First-principles data

compound	symmetry	system	theory	d_min(N-Cu) [Å]	d(N–nearest ideal Cu site) [Å]
copper	Fm-3m, No. 225	N interstitial, energetically preferred site, N with 6 neighboring Cu	r2SCAN	1.92	1.79